DFT-r2SCAN gives Ge at the (20-21)[1-210] symmetric tilt grain boundary in hcp Ru (substituting for Ru 2.2 Å from the boundary plane, one solute atom per 0.72 nm²) (remark: this method missed its lab check) a segregation energy from a substitutional site in bulk Ru (negative if bound) of -0.26 eV.